DFT results

We ran DFT-r2SCAN on trigonal Ga2S6V3 (P-3m1) and found that its enthalpy of formation is -1.10 eV/atom.
We ran DFT-r2SCAN on monoclinic BaCa2O3 (P21/m) and found that its enthalpy of formation is -3.02 eV/atom.
When tetragonal BeO7Si2Sr2 (P-421m) is calculated with DFT-r2SCAN, the enthalpy of formation is -3.22 eV/atom.
We ran DFT-HSE06 on monoclinic MnO5V4 (C2/m) and found that its enthalpy of formation is -2.36 eV/atom.
When monoclinic NiSb4Sr3Zn2 (P21/m) is calculated with DFT-r2SCAN, the enthalpy of formation is -0.73 eV/atom.
We ran r2SCAN+U on monoclinic B2CoO4 (Cc) and found that its enthalpy of formation is -2.25 eV/atom.
When Li6BeI8 (Fm-3m) is calculated with DFT-r2SCAN, the enthalpy of formation is -1.15 eV/atom.
When orthorhombic BeN2Sn2 (P212121) is calculated with DFT-r2SCAN, the enthalpy of formation is -0.29 eV/atom.